ilmenite-type TlSbO3, conduction electrons
functional: r2SCAN with spin–orbit coupling
peak thermoelectric power factor per relaxation time at 300 K: 12 ×10¹⁰ W/(m K² s)
peak thermoelectric power factor per relaxation time at 600 K: 29 ×10¹⁰ W/(m K² s)
peak thermoelectric power factor per relaxation time at 900 K: 51 ×10¹⁰ W/(m K² s)

Ni2FeSbO6 (space group R3)
functional: r2SCAN+U
single-axis rms displacement u_rms (Ni, 298 K): 0.063 Å
single-axis rms displacement u_rms (Fe, 298 K): 0.062 Å
single-axis rms displacement u_rms (Sb, 298 K): 0.051 Å
single-axis rms displacement u_rms (O, 298 K): 0.069 Å

KVOF3 (space group Pnma), at 300 K
functional: r2SCAN+U
median free path of the heat carriers: 5.9 nm
median heat-carrier speed: 2.4 km s⁻¹
median phonon lifetime (heat-carrying modes): 2.4 ps

BaAg2SnS4 (space group I222), conduction electrons
functional: r2SCAN with spin–orbit coupling
remark: The undoped crystal's own electrons and holes change the coefficient by 10 μV/K or more up to 10¹⁸ per cm³ at 900 K, and the second set's often at heavier doping and lower temperature too. Those values hang on the gap, and on giving electrons and holes the same relaxation time. r2SCAN usually makes a gap too narrow. HSE06 gives these bands a gap of 1.38 eV
peak thermoelectric power factor per relaxation time at 300 K: 2.4 ×10¹⁰ W/(m K² s)
peak thermoelectric power factor per relaxation time at 600 K: 6.3 ×10¹⁰ W/(m K² s)
peak thermoelectric power factor per relaxation time at 900 K: 10 ×10¹⁰ W/(m K² s)